Simulation summary

PBEsol predicts that Ba2Ag2BiAs (P-3m1) (2 + 2 superlattice) has a bulk modulus of 45 GPa.
r2SCAN+rVV10 predicts that a freestanding sheet of MoTe$_{2}$ (bilayer, 0° twist, Te at the hollow site) has a theoretical smallest direct gap of 1.143 eV.
rVV10 gives TiGaAl2Sb4 (P-4m2) an E$_{f}$ of -0.03 eV/atom.
PET-OMat-S (machine-learned potential) predicts that AlInGa2Sb4 (Pm) (3 + 3 superlattice) has an average volume per atom of 31.7 Å³/atom.
LDA gives Na$_{4}$SiGeO$_{6}$ (Cm) (superlattice with a 1 + 1 repeat) a direction-averaged hole mass m$_{h}$ (harmonic mean) of 3.402 m_e.
PBE+D3(BJ) predicts that a freestanding sheet of WSSe (2L, θ = 180°, S-over-hollow registry) (remark: doubtful) has an electron affinity (EA) of 3.27 eV.
PBEsol predicts that B2PSb (R3m) has an average volume per atom of 14.6 Å³/atom.
r2SCAN predicts that Be$_{2}$YNbSiGe (P$\bar{3}$m1) (superlattice with a 2 + 2 repeat) has an average volume per atom of 15.2 Å³/atom.